Within HSE06+SOC, a vanadium-on-Cd substitution in NaCl-type CdS (12.5% V doping) is found to have a calculated gap between filled and empty levels of 0.787 eV, a net spin moment of the cell of 2.999 μB, a largest spin moment on one atom of 2.651 μB and a largest orbital moment on one atom, in size of 0.067 μB.

Within r2SCAN+D3(BJ)-ATM, a neutral As vacancy (site 4 of 8) in In3Ga3Al2As8 [R3m] (64-atom cell) is found to have a calculated gap between filled and empty levels of 0.000 eV.

A Cu-on-Mn substitution (Cu_Mn) in a sheet of Ca2MnI6 (1 of 4 replaced) was studied in r2SCAN+rVV10 (remark: doubtful: differences from other cells or methods may come from unequal k-meshes, smearings or other settings), where its calculated gap between filled and empty levels equals 0.000 eV.

A Sb-on-Cd substitution (Sb_Cd) in MgCdSi2P4 [I-4, #82] (1 of 4 replaced) was studied in WC, where its calculated gap between filled and empty levels equals 0.000 eV.

Within r2SCANh, a neutral vacant O site (Va_O) in lambda-MnO2 (24-atom supercell) (remark: not the ground state) is found to have a calculated gap between filled and empty levels of 0.972 eV, a net spin moment of the cell of 24 μB and a largest spin moment on one atom of 2.775 μB.

Within HSE06 hybrid DFT, Ge2Sb4SeTe7 [Cm] is found to have a calculated gap between filled and empty levels of 0.193 eV.

Within HSE06 hybrid DFT, In5Ga2PSb6 [R3m, #160] is found to have a calculated gap between filled and empty levels of 0.105 eV.

Neutral F in an interstitial position (F_i) in Sn7SiGe8 [P1, #1] (32-atom supercell) was studied in DFT (PBEsol), where its calculated gap between filled and empty levels equals 0.000 eV.